Computed values

Mn<sub>2</sub>Zn<sub>5</sub> [#15], (100) slab, 11.7 Å thick film / DFT-HSE06 (remark: not the ground state; doubtful: it includes the strain energy of another functional's geometry) / γ<sub>surf</sub> 1.03 J m-2
WRhPtNi [#119], (100) slab, 7.6 Å thick film / MACE-MPA-0 (machine-learned potential) / γ<sub>surf</sub> 2.51 J m-2
FeCoSi [#62], (010) slab, 3.7 Å thick film / DFT-HSE06 (remark: doubtful: it includes the strain energy of another functional's geometry) / γ<sub>surf</sub> 1.22 J m-2
SrMg2Zn2In2 [R-3m], (11-20) surface, 9.2 Å film / PET-MAD-S 1.6 (machine-learned potential) / γ<sub>surf</sub> 0.74 J m-2
EuCl<sub>2</sub> [#62], (010) slab, 8.8 Å thick film / DFT-PBEsol / γ<sub>surf</sub> 0.22 J m-2
Ta<sub>2</sub>Ge [#140], (101) slab, 6.0 Å thick film / DFT-PBEsol / γ<sub>surf</sub> 2.40 J m-2
Sc<sub>4</sub>TiN<sub>5</sub> [#139], (110) slab, 6.6 Å thick film / DFT-r2SCAN / γ<sub>surf</sub> 1.36 J m-2
TaAs2 [I4/mmm], (100) surface, 10.2 Å film / DFT-r2SCAN / γ<sub>surf</sub> 1.27 J m-2
La<sub>2</sub>CoRhO<sub>6</sub> [#148], (11-20) slab, 11.2 Å thick film / DFT-PBEsol (remark: doubtful) / γ<sub>surf</sub> 1.04 J m-2
ordered In<sub>0.4</sub>Ga<sub>0.6</sub>As<sub>0.4</sub>Sb<sub>0.6</sub> [#44], (100) slab, 8.6 Å thick film / vdW-DF3-opt1 (remark: doubtful: it includes the strain energy of another functional's geometry) / γ<sub>surf</sub> 0.59 J m-2
Sr4ZnIn [P4/mmm], (110) surface, 8.4 Å film / DFT-PBEsol / γ<sub>surf</sub> 0.50 J m-2
Au5Zn2 [C2/c], (001) surface, 3.7 Å film / SevenNet-0 (machine-learned potential) / γ<sub>surf</sub> 0.81 J m-2
Ni6AuZn5 [P2/m], (001) surface, 18.7 Å film / MACE-MPA-0 (machine-learned potential) (remark: doubtful: the cell's symmetry or starting geometry may have kept it from a lower structure) / γ<sub>surf</sub> 1.45 J m-2
Nb<sub>2</sub>CuC [#194], (11-20) slab, 7.8 Å thick film / N12 (remark: doubtful: it includes the strain energy of another functional's geometry) / γ<sub>surf</sub> 2.45 J m-2
HgGa<sub>4</sub>As<sub>4</sub>S [#160], (11-20) slab, 6.0 Å thick film / MACE-MPA-0 (machine-learned potential) / γ<sub>surf</sub> 0.48 J m-2
Pd5Zn4Al [P4/mmm], (110) surface, 8.6 Å film / PET-OMat-S (machine-learned potential) / γ<sub>surf</sub> 1.04 J m-2